{"compound": "ordered In0.25Ga0.75P", "space_group": "No. 156", "method": "HSE03", "calculated lowest direct band-gap energy E_dir [eV]": 1.306}
{"compound": "ordered In0.5Ga1.5O3", "space_group": "No. 155", "method": "PBEsol", "mean atomic volume [Å³/atom]": 10.5}
{"compound": "ordered AlAs0.5Sb0.5", "space_group": "No. 160", "system": "+0.5% (0001) biaxial strain", "method": "PET-OMat-S+D3(BJ) (machine-learned potential)", "E_strain [meV atom⁻¹]": 0.520, "average in-plane normal stress (+ tensile, − compressive) [GPa]": 0.638}
{"compound": "ordered NaTa0.5Nb0.5O3", "space_group": "No. 123", "system": "-4.5% biaxial (001) strain at constant perpendicular cell length", "method": "PBE", "remark": "doubtful", "harmonic mean of the directional hole effective masses [m0]": 1.596}